trigonal Li1 Mg1 Na1 S2 (P3m1) was studied in r2SCANh, where its theoretical lowest direct bandgap equals 4.16 eV, its mass density equals 2.03 g/cc and its E_compound − E_competing phases equals -13 meV per atom.